## W_Zn-H complex near the a-Al₂O₃/a-InGaZn₄O₇ interface, 6.9 Å into the amorphous InGaZn4O7 from interface 1
HISS results
remark: one site in one model; the glass itself may hold the carrier; a lower state of another sort isn't counted; not checked against measurements
defect level (+4/+3) above E_V of a-InGaZn₄O₇: 3.35 eV